rev-vdW-DF2 gives Se$_4$VW (P$\bar{6}$m2) a calculated band gap of 0.00 eV. DFT-LDA predicts that Na6Cl5I (Cmmm) has a calculated band gap of 4.24 eV.